DFT results

When Ga3InAs4 (P3m1) is calculated with PBE+D3(BJ) (remark: doubtful: it includes the strain energy of another functional's geometry), the E_form is -0.25 eV per atom. We ran PBEsol on Li2Pt7Pd7 (C2) (under biaxial strain of +1.5% in the (001) plane) and found that its cell parameter a is 9.599 Å, its cell parameter along the b axis is 5.527 Å, its c-axis length is 9.356 Å, its volumetric mass density is 15.11 g/cc, its mean nearest-neighbour distance is 2.697 Å and its shortest center-to-vertex distance in the Pd coordination polyhedron is 2.679 Å. We ran PBE on CdPbS2 (P4/mmm) (2 GPa) and found that its density of electronic states g(E) within roughly 0.2 eV on either side of the Fermi level is 0.131 states/eV per atom. When wurtzite beryllium telluride (P63mc) is calculated with PBE (remark: doubtful: the cell isn't fully relaxed), the elastic tensor component C33 is 220.8 GPa and the elastic tensor component C44 is 29.24 GPa.